| crystal | space group | case | theory | surface energy σ [J/m²] |
|---|---|---|---|---|
| Sr4Ti3GeO12 | #229 | (211) slab | DFT (r2SCAN) | 1.20 |
| Na2Si2Se5 | #63 | (100) slab | r2SCAN+rVV10 | 0.28 |